DFT results

According to HSE06, O$_{8}$SnSrV$_{2}$ in #164 (-4.5% biaxial strain in the (11-20) plane, other dimensions held) has a calculated smallest valence-to-conduction band gap at the same k-point of 5.133 eV. According to PBEsol+SOC, AgAlSe$_{4}$Si in #82 (-1% uniaxial strain along [001]) has a calculated smallest valence-to-conduction band gap at the same k-point of 1.994 eV.